Computed values

| Compound | Symmetry | Method | Result |
|---|---|---|---|
| Al2La2I | P6_3/mmc, no. 194 | GGA-PBE | cohesive energy of the solid 4.13 eV atom⁻¹; D(EF) 0.41 per eV per atom |
| TiNbIn2 | P4/mmm | r²SCAN | cohesive energy of the solid 4.13 eV atom⁻¹ |
| Mn3TiN | P4/nmm, no. 129 | r²SCAN | cohesive energy of the solid 4.55 eV atom⁻¹ |
| V2F5 | C2/c, no. 15 | r2SCAN+rVV10 | cohesive energy of the solid 5.25 eV atom⁻¹; D(EF) 0.434 per eV per atom |